r2SCAN-D4//ωB97X-D3(BJ) gives the gas-phase dissociation HMe-amd → CH3NHCNCH3 + CH3 (parent molecule: N,N'-dimethylacetamidine) (remark: not checked against measurements) a bond dissociation energy at 0 K of 3.47 eV.